{"formula": "interstitial H near the interface of Si3N4 on the polar faces of Al0.25Ga0.75N", "case": "1.2 Å into the Al0.25Ga0.75N from interface 1, the metal face, (0001), of Al0.25Ga0.75N against Si3N4, bonded to 1 N at charge +1, bonded to 2 Al + 1 Ga at charge -1", "xc": "TASK", "remark": "one site in one model; a metastable level in HSE06; the H stays a proton, with its electrons on the stack's own atoms; its depth differs with its charge; the same calculation in HSE06 missed its lab check", "ε(0/-1) − E_VBM, Al0.25Ga0.75N [eV]": 1.71}
{"formula": "an O vacancy near the interface of Al2O3 on Al0.25Ga0.75N(0001)", "case": "1.1 Å into the amorphous Al2O3 from interface 2, the N face, (000-1), of Al0.25Ga0.75N against Al2O3, at a site bonded to 3 Al", "xc": "r²SCAN", "remark": "one site in one model; a metastable level in HSE06; the glass itself may hold the carrier; the defect moves or rebonds away from this site; the same calculation in HSE06 missed its lab check", "ε(+1/0) − E_VBM, Al0.25Ga0.75N [eV]": 0.97}
{"formula": "•N≡Ga3 center near the SiO2 interface with polar Al0.25Ga0.75N surfaces", "case": "N-face Al0.25Ga0.75N(000-1)/SiO2, interface no. 2, 1.1 Å on the Al0.25Ga0.75N side", "xc": "r²SCAN", "remark": "one site in one model; the same calculation in HSE06 failed its lab check on Si and SiC", "ε(0/-1) − E_VBM, Al0.25Ga0.75N [eV]": 1.42}